{"compound": "CuTeSeCl", "space_group": "P21/c", "system": "sheet, 2 layers", "method": "r2SCAN+D4", "conduction band minimum below the vacuum level [eV]": 4.41}
{"compound": "WCl₄", "space_group": "C2/m", "system": "Cl-site Te (site 1 of 3), substituted fraction x = 1/24", "method": "rVV10", "substitution energy [eV]": 1.24}